DFT results

monoclinic IrMn₄Li₇O₁₂ (C2, no. 5) | DFT (LDA) (remark: doubtful: it includes the strain energy of another functional's geometry) | formation enthalpy -1.96 eV per atom